aqueous-phase peracetic acid oxidation of the Si-Ge bond in a Si(GeH3)2(OH)-GeH3 cluster representing SiGe, +3 explicit H2O, 1 M etchant, 1-step oxidation, alternative to the lowest route found by ωB97M-V/SMD//B3LYP-D4 (remark: this method missed its lab check; ωB97M-V's barriers for Ge and SiGe are far above those from measured etch rates) -> ΔG‡(25 °C, largest rise from reactants or any earlier minimum) 99.6 kJ mol⁻¹
PF2* dissociation to PF* + F* on the NiAl(110) surface exposing both Al and Ni by RPBE//rev-vdW-DF2 -> intrinsic activation energy of the surface step, from the adsorbed reactant 0.15 eV
amorphous In-Ga-Zn oxide (In:Ga:Zn = 4:2:3), O atom (bonded to 1 In, 1 Ga and 1 Zn; 4.00 Å from the defect) at interstitial H (charge -1; as a hydroxyl; nearest metals In at 2.3 Å, In at 2.5 Å, Zn at 2.5 Å, In at 2.6 Å and In at 2.8 Å) by DFT (r2SCAN) (remark: such values missed their lab check; a learned potential made the glass; metals trap two of the electrons, and in HSE06 such forms are almost never as stable as charge +1) -> C_Q(¹⁷O) 4.75 MHz, quadrupolar asymmetry parameter ηQ 0.77
gaseous TiCl2(NEt2), name: dichloro(diethylamido)titanium by r2SCAN-D4//ωB97X-D3(BJ) (remark: not checked against measurements) -> ionization energy without geometry relaxation 7.33 eV, adiabatic IE with rearrangement upon ionization 7.00 eV, vertical first electron affinity 0.63 eV, adiabatic electron affinity Eea 1.09 eV, anion vertical detachment energy 1.54 eV
amorphous TiO2 with 4.1 OH per nm², reaction [C4H10O3P]H* + HfCl4 → [C4H10O3P]HfCl3* + HCl at a full inhibitor layer of butylphosphonic acid (bound by BuPO3H2 + OH* → PC4H10O3* + H2O; 3.4 per nm²), less one molecule per cell,, 1.46 nm² cell by rev-vdW-DF2//r2SCAN+rVV10 (remark: not checked against measurements; an unconfirmed saddle; one patch of a glass that a learned potential made; the reference layer relaxed to a lower form) -> transition-state energy relative to the separated reactants -0.53 eV, barrier height measured from the adsorbed state 0.65 eV
planar-constrained hexagonal h-AlN with 16.7% of the cations replaced by Gd, Al40Gd8N48 SQS supercell, one configuration, coherent with wurtzite (0001) at -2% biaxial strain by HSE06 on r2SCAN+rVV10 geometries (remark: this method missed its lab check; 4f levels left out) -> theoretical bandgap energy (counting any defect levels) 3.21 eV
ZnTe [F-43m], intrinsic stacking fault on (111), under 2% tensile biaxial strain in the plane, repeated every 49 Å by TASK on r2SCAN geometries (remark: not checked against measurements; a shift away from the gap comes only from the repetition) -> theoretical bandgap narrowing -0.016 eV, ΔEv relative to the perfect crystal -0.007 eV, conduction-band-edge shift with respect to the defect-free crystal, ΔE_CBM 0.009 eV
H at an interstitial site in amorphous In-Ga-Zn oxide (In:Ga:Zn = 2:2:1 at. ratio), Δμ = 0 relative to ½H2, EF = CBM, sample 1 with 168 atoms by DFT (r2SCAN) (remark: a learned potential made the glass; not checked against measurements) -> minimum formation energy among the sites for charge +1 -1.22 eV, lowest formation energy over sites at charge -1, considering only hydride configurations at -1 0.99 eV
gaseous In(C9H19N)(C3HF6O)3 (C9H19N has SMILES CC1(C)CCCC(C)(C)N1, C3HF6O has SMILES [O-]C(C(F)(F)F)C(F)(F)F), from the crystal with space group P21/c, 4 formula units per primitive cell by rev-vdW-DF2 -> permanent dipole moment 9.49 D, lowest harmonic vibrational frequency 10 cm-1, average In–O bond length 2.051 angstrom, average In–N bond length 2.248 angstrom
a single Rh adatom at a close-packed step of Ir(100) by r2SCAN+rVV10 -> step attachment energy at the ascending step edge, relative to the terrace (negative if bound to the step) -0.406 eV
Cr–Co pair (neutral atoms, isolated), zero of energy at infinitely separated atoms, lowest electronic state obtained by scalar-relativistic r2SCAN (remark: not checked against measurements; r2SCAN's free Co atom has a configuration that isn't the lowest in CCSD(T)) -> interatomic potential at 1.4 Å 5.059 eV, interatomic potential at 1.5 Å 2.653 eV, interatomic potential at 1.6 Å 1.325 eV, interatomic potential at 1.8 Å -0.064 eV, interatomic potential at 2 Å -0.919 eV
gaseous TiCl3(OMe)⁺, doublet, cation of: trichloro(methoxo)titanium by ωB97X-D3(BJ) -> shortest centre–ligand Ti–Cl bond distance 2.126 angstrom, max. central atom-ligand distance d(Ti-Cl) 2.268 angstrom, r(Ti-O) 1.682 angstrom, smallest ∠(Cl–Ti–Cl) 71 degrees, maximum Cl–Ti–Cl valence angle 118 degrees, smallest ∠(Cl–Ti–O) 114 degrees
low-density amorphous InGaZnO4 (4.75 g/cm³), O atom (neighbours Zn at 1.92 Å (which has 4 O), In at 2.00 Å (4 O), In at 2.08 Å (5 O); 2.39 Å from the defect) at an O vacancy (charge +2; the missing O was bonded to 3 In; nearest metals In at 2.4 Å, In at 2.6 Å, In at 2.9 Å, Zn at 3.1 Å and In at 4.0 Å), spectrum broadened by 1 eV, photon energies calibrated using the experimental ZnO peak by r2SCAN with a full core hole (remark: not checked against measurements; a learned potential made the glass) -> X-ray absorption cross-section σ at O K-edge peak 1 of 4 0.88 Mb, absolute height of the 2nd of 4 peaks in the oxygen K-edge absorption spectrum 0.88 Mb, O K-edge absorption cross section at the 3rd of 4 peaks 0.44 Mb, cross section at the 4th of 4 maxima in the O K-edge XANES 0.46 Mb
a-In–Ga–Zn–O with cation ratio In:Ga:Zn = 10:1:1, O atom (bonded to 3 In; 3.18 Å from the defect) at an O vacancy holding one H (charge -1; as H on metal; the missing O was bonded to 3 In and 1 Zn; nearest metals In at 1.7 Å, In at 2.0 Å, In at 2.3 Å, In at 3.5 Å and In at 3.9 Å) by DFT (r2SCAN) (remark: such values missed their lab check; a learned potential made the glass; it may ionize in a larger cell; metals trap two of the electrons, and in HSE06 such forms are almost never as stable as charge +1) -> C_Q(¹⁷O) 5.16 MHz, quadrupolar asymmetry parameter ηQ 0.84
Ru–Bi pair (neutral atoms, isolated), zero of energy at infinitely separated atoms, lowest electronic state obtained by scalar-relativistic r2SCAN (remark: not checked against measurements; lacks spin-orbit coupling, which matters here) -> interatomic potential at 1.2 Å 133.5 eV, interatomic potential at 1.3 Å 88.17 eV, interatomic potential at 1.4 Å 57.60 eV, interatomic potential at 1.5 Å 36.99 eV, interatomic potential at 1.6 Å 23.39 eV, interatomic potential at 1.8 Å 8.087 eV
sinoite (Si2ON2), interstitial zinc atom (Zn_{i}) by hybrid DFT (HSE06) (remark: a lower state may be missing; this method missed its lab check on levels) -> E_ZPL (hole capture, initial charge 0) 3.45 eV, reorganization energy for hole capture by the q = 0 defect 1.11 eV, mean phonon energy ħω for hole capture at q = 0 67 meV, Huang–Rhys factor (lower bound) for hole capture in the 0 charge state 16.6, classical activation energy for non-radiative capture of a hole by the defect with charge 0 1.23 eV, luminescence peak if a centre of charge 0 captures a hole radiatively 2.34 eV